DFT results

## Ba-doped polar orthorhombic Hf$_{0.25}$Zr$_{0.75}$O$_{2}$ (Pca2₁) with Ba on 6.25% of cation sites and charge-compensating vacancies on 3.12% of O sites, zero stress, single Zr$_{23}$Hf$_{7}$Ba$_{2}$O$_{62}$ SQS, single domain, axis 1 ∥ long axis, axis 3 ∥ P (fluorite reference)
PBEsol results
remark: not checked against measurements
piezoelectric constant e33: -1.59 C/m²
piezoelectric constant e31: -1.50 C/m²
piezoelectric constant e32: -2.07 C/m²
piezoelectric constant e15: -0.35 C/m²
piezoelectric constant e24: 0.53 C/m²

## solid-to-gas transition 2 VOF$_{3}$ → V$_{2}$F$_{6}$O$_{2}$, layered, space group P21/c, Z = 4 per primitive cell
r²SCAN+rVV10//rev-vdW-DF2 results
remark: the same calculation in rev-vdW-DF2 missed its lab check on differences between like compounds; the volume may be wrong, to judge by measurements
static sublimation energy (no vibrations): 118.0 kJ/mol
sublimation enthalpy at 298 K: 113.6 kJ/mol

## tetragonal (P42/nmc) ZrO2 with Ge on 6.25% of the cation sites, clamped to the polar phase's (001) plane at +3% biaxial strain, in its own lowest orientation, one quasi-random Zr30Ge2O64 cell
HSE06 on r²SCAN+rVV10 geometries results
remark: not checked against measurements; the tetragonal cell is distorted, and is tetragonal only on average
calculated band gap (counting any defect levels): 5.61 eV

## wurtzite GaN containing 41.7 at.% scandium relative to total cations, zero stress, single Ga$_{28}$Sc$_{20}$N$_{48}$ SQS, lowest-energy unconstrained switching path found, 48 f.u. reversed
r²SCAN+rVV10 results
remark: not checked against measurements
switching barrier: 73.9 meV per formula unit

## hexagonal ZnO (P63mc) in which Nb substitutes for 2.08% of the Zn (dopant concentration 8.8×10²⁰ cm⁻³), periodic array of neutral dopants, at the undoped r2SCAN lattice, a competing form, site symmetry 3m
r2SCAN results
remark: not checked against measurements
energy relative to the preferred form with site symmetry m: 0.07 eV
mean nearest-neighbor distance of Nb: 2.001 Å
shortest nearest-neighbor distance of Nb: 1.979 Å
longest nearest-neighbor distance of Nb: 2.065 Å
displacement of Nb from the lattice site: 0.25 Å
magnetic moment per dopant: 1.45 μB

## structural model 3 of SiO$_{2}$ on (001)-oriented Si, O atom (bonded to 3 Si at 1.75 to 1.82 Å; 2.1 Å from the defect's centre; 2.1 Å into the Si from the interface) at a regular Si-Si bond with added H (charge +1; 1.1 Å into the Si from the interface) in a stack
HSE06 ΔSCF results
remark: atoms' shifts narrowly missed their lab check; one small model of the interface; the named bond stays whole, and another breaks
core-level O 1s binding-energy shift (relative to the same atom without the defect): 2.17 eV

## a-SiO$_{2}$ with an OH site density of 4.1 sites/nm², reaction O-H* + Ru(EtCp)(dmpd) → O-Ru(EtCp)* + Hdmpd (Ru(EtCp)(dmpd) = (2,4-dimethylpentadienyl)(ethylcyclopentadienyl)ruthenium) at a full inhibitor layer of (dimethylamino)trimethylsilane (bound by SiMe3(NMe2) + H* → SiC3H9* + C2H7N; 2.8 per nm²), cell footprint 1.45 nm², gas pressure set to 10 Pa
transition-state theory on optB88-vdW//r²SCAN+rVV10 results
remark: not checked against measurements; from a constrained structure, not a true saddle; one patch of a glass that a learned potential made; the slab has a lower form; with estimated vibrations
Arrhenius activation energy of the reaction from the adsorbed state (250 °C): 2.52 eV
log10 of the rate constant of the reaction from the adsorbed state in s⁻¹ (250 °C): -10.9
log10 of the reverse rate constant in s⁻¹ (250 °C): 8.4
log10 of the reaction probability per collision (250 °C): -23.3

## amorphous phase of InGaZnO$_{4}$ (3 K/ps quench), Zn atom (bonded to 4 O; 3.53 Å from the defect) at interstitial H (charge +1; as a hydroxyl; nearest metals In at 2.6 Å, Zn at 2.6 Å, In at 2.6 Å, Ga at 2.7 Å and Zn at 2.9 Å)
HSE06 on r²SCAN geometries results
remark: such values missed their lab check; a learned potential made the glass; includes a lasting rearrangement of the glass
quadrupole coupling C_Q of ⁶⁷Zn: 13.8 MHz

## O_i near the a-SiO$_{2}$/a-InGaZnO$_{4}$ interface, 1.1 Å inside a-InGaZnO$_{4}$ from interface 2, coordinated by 3 In (q = +2) or by 1 Ga and 2 Zn (q = -2)
HSE06 results
remark: one site in one model; the defect moves or rebonds away from this site; this method missed its lab check
isotropic O-17 hyperfine coupling of the atom with the most spin (charge state +1): -52.1 MHz

## dipolar dissociation (DD) channel e⁻ + CoI$_{2}$ → I⁻ + [CoI]⁺ + e⁻ (gas phase)
r²SCAN-D4//ωB97X-D3(BJ) results
remark: not checked against measurements; an electronic state is unsure
thermochemical threshold energy at 0 K: 8.20 eV

## Sn single atom on freestanding 1H-MoS$_{2}$ (monolayer) with a 21.8° tilt grain boundary of 5-7 dislocation cores and Mo-Mo bonds, adatom at its adsorption site, supercell with 120 sheet atoms
r²SCAN+rVV10 results
remark: the cell has a second, opposite boundary
highest filled level relative to the vacuum (on the atom's side): -5.31 eV
lowest empty level relative to the vacuum (on the atom's side): -5.09 eV

## amorphous In-Ga-Zn oxide (In:Ga:Zn = 1:1:4), O atom (neighbours Ga at 1.84 Å (which has 3 O), Zn at 1.96 Å (4 O), In at 2.07 Å (6 O); 3.0 Å from the defect) at an O vacancy (charge 0; the missing O was bonded to 1 Ga and 2 Zn; nearest metals Zn at 1.5 Å, Ga at 1.6 Å, Zn at 1.8 Å, Zn at 3.4 Å and In at 3.6 Å)
HSE06 on r²SCAN geometries results
remark: such values missed their lab check; a learned potential made the glass
quadrupole coupling C_Q of ¹⁷O: 5.67 MHz
field-gradient asymmetry η: 0.54

## w-ZnO, stress-free, uniform polarization reversal through the layered hexagonal structure
PBEsol results
remark: the same calculation in r2SCAN+rVV10 missed its lab check; real films switch at far lower fields
intrinsic coercive field from the path's steepest slope (forward): 19.4 MV/cm
intrinsic coercive field from the path's steepest slope (backward): 20.2 MV/cm

## monoclinic Ga$_{2}$O$_{3}$, Au$_\text{Ga}$ center, most stable geometry for each charge state
DD-r²SCAN results
remark: not checked against measurements
relaxation volume (charge +1, Fermi level at the valence band top): 5.8 Å³
relaxation volume (charge +1, Fermi level at the conduction band bottom): 13.0 Å³

## polar orthorhombic (Pca21) ZrO2, (111) film at 0% biaxial strain, uniform polarization reversal through the tetragonal structure
r²SCAN+rVV10 results
mean travel of the anions relative to the cations: 0.577 Å
effective charge of an anion over its travel: -1.97 e

## La on Hf's site in a stack of amorphous HfO$_{2}$ between W(110) electrodes with 6.2 more O per nm², 2.7 Å from the electrode's outer plane at interface 1, at a site bonded to 7 O, 8.8×10¹³ per cm²
HSE06 results
remark: one site in one model; includes a wider rearrangement of the stack; another form of the defect shifts it differently; only its sign was checked against measurements
shift of the electron barrier (positive if the effective work function rises): 0.54 eV